| compound | case | functional | remark | change in the mean binding-energy difference O 1s less Ga 2p (relative to crystalline β-Ga2O3, mean over 8 quenched samples) [eV] | change in the mean binding-energy difference O 1s less Ga 2p (relative to crystalline β-Ga2O3, lowest of 8 quenched samples) [eV] | change in the mean binding-energy difference O 1s less Ga 2p (relative to crystalline β-Ga2O3, highest of 8 quenched samples) [eV] | 1-standard-deviation spread of the change in the mean oxygen 1s minus gallium 2p binding energy difference over 8 quenched samples [eV] | change in the mean binding-energy difference O 1s less In 3d (relative to crystalline In2O3, mean over 8 quenched samples) [eV] | change in the mean binding-energy difference O 1s less In 3d (relative to crystalline In2O3, lowest of 8 quenched samples) [eV] |
|---|---|---|---|---|---|---|---|---|---|
| amorphous 2:2:1 indium-gallium-zinc oxide | defect-free | r²SCAN ΔSCF | such values missed their lab check; a learned potential made the glass | -0.31 | -0.42 | -0.23 | 0.05 | 0.08 | -0.02 |